Computed values

compound, symmetry, system, method, average distance from each atom to its closest neighbor [Å], slab thickness d between the centres of the outermost atoms [Å], shortest nearest-neighbor distance [Å]
NiVO4, C2/m, "(001) surface, 12.0 Å film", GGA-PBEsol, 1.767, 10.44, 1.628
dinickel silicide, "P4/nmm, tetragonal", "(100)-oriented surface, 5.1 Å film", r²SCAN, 2.229, 3.475, 2.198
SrYAuSe3, "P21/m, monoclinic", "(010)-oriented surface, 10.2 Å film", HSE, 2.694, 10.90, 2.464
MnFeAl2, "Fm-3m, cubic", "(110)-oriented surface, 8.2 Å film", GGA-PBEsol, 2.515, 6.766, 2.500
CuCd2InSe4, "Cm, monoclinic", "(010)-oriented surface, 10.5 Å film", r²SCAN, 2.499, 9.078, 2.349
RbCl2F, "P4/mmm, tetragonal", "(110)-oriented surface, 16.8 Å film", HSE, 2.332, 14.36, 2.028
Ba2CuZn, "R3m, rhombohedral", "(11-20)-oriented surface, 6.7 Å film", r²SCAN, 2.860, 4.600, 2.425
Cu3Zn, "Pm-3m, cubic", "(111)-oriented surface, 4.2 Å film", r²SCAN, 2.517, 2.295, 2.498
SrIrO4, "C2/c, monoclinic", "(001)-oriented surface, 7.6 Å film", r²SCAN, 1.946, 7.360, 1.757
La4CuZn, "P4/mmm, tetragonal", "(110)-oriented surface, 5.2 Å film", r²SCAN, 3.001, 2.767, 2.848
InGaPAs, "Pmm2, orthorhombic", "(010)-oriented surface, 10.2 Å film", HSE, 2.466, 8.613, 2.340
Pt2Pd2Ni5, C2/m, "(100) surface, 10.4 Å film", r²SCAN, 2.453, 9.415, 2.320